Simulation summary

Formula & Space group & Case & Functional & Remark & Result \\
\hline
Ag2LiRhH6 & Fm-3m & - & RPA@r2SCAN & - & formation energy from the elements 0.05 eV/atom \\
YSi$_{2}$ (yttrium disilicide) & I4/mmm, no. 139 & - & hybrid DFT (HSE06) & - & D(E) averaged from about 0.2 eV below to about 0.2 eV above E$_{F}$ 0.285 states/eV per atom; Fermi velocity averaged over the Fermi surface 9.446 10⁵ m/s \\
wurtzite-derived Mg$_{2}$PN$_{3}$ & - & uniaxial strain ε = -0.5% along [001] & r2SCAN+D3(BJ) & - & energy relative to the unstrained structure 0.131 meV atom⁻¹; axial stress under uniaxial loading (tensile positive) -0.791 GPa \\
WPt$_{2}$Co & Cmmm, no. 65 & - & DFT (PBEsol) & - & D(E) averaged from about 0.4 eV below to about 0.4 eV above E$_{F}$ 1.046 states/eV per atom; spin polarisation in the vicinity of the Fermi level -52.58 %; highest zone-center phonon frequency of the computed cell 239.0 cm^-1; highest spin magnetic moment among all atomic sites 1.898 μ_B \\
Ba$_{2}$SiO$_{4}$ (barium orthosilicate) & Fddd, no. 70 & - & DD-r2SCANH & - & computed minimum vertical band gap 7.396 eV \\
MnSbO$_{2}$I & P2$_{1}$/m, no. 11 & - & hybrid DFT (HSE06) & not the ground state & computed electronic band gap 2.77 eV \\
Sc$_{4}$Si$_{3}$GeO$_{14}$ & Pm, no. 6 & - & DD-r2SCANH & - & computed electronic band gap 7.87 eV \\
PdRh$_{3}$Co$_{6}$ & Amm2, no. 38 & - & DFT (PBEsol) & - & net magnetic moment μ 1.10 μB/atom \\
Sr$_{4}$Ti$_{3}$O$_{10}$ & I4/mmm, no. 139 & +1.6% biaxial (110) strain at constant perpendicular cell length & DFT (r2SCAN) & - & nearest-neighbor distance averaged over all atoms 2.131 Å; shortest center-to-vertex distance in the O coordination polyhedron 1.959 Å; maximum first-shell O–neighbour separation r$_{max}$ 2.018 Å \\
Rb$_{2}$Ag$_{2}$ThO$_{4}$ & C2/m, no. 12 & - & DFT (r2SCAN) & - & CBM effective mass 0.61 m₀ \\
ZnLa2 & Cmcm & on the lattice of MgLa2 & DFT (PBEsol) & - & D(E) averaged from about 0.2 eV below to about 0.2 eV above E$_{F}$ 1.169 states/eV per atom \\
β-silicon nitride & P6$_{3}$/m, no. 176 & sheared by +3.38% between the [0001] and [1$\bar{1}$00] axes & MACE-MPA-0 (machine-learned potential) & - & energy relative to the unstrained structure 4.152 meV atom⁻¹; τ 3.706 GPa \\